Calculated properties

r2SCAN+rVV10 run on pristine W(110), inhibitor layer of 1-hexene (bound by BuCHCH2 → C6H11* + ½ H2), 0.7 molecules per nm² in a 1.48 nm² surface cell finished: average length of the C–W bonds anchoring the molecules to the surface = 2.34 Å, mean charge of a molecule's largest adsorbed fragment from Bader analysis = -1.02 e, Δμ per cell vs. the uninhibited surface (positive for positive end outward) = 0.68 e Å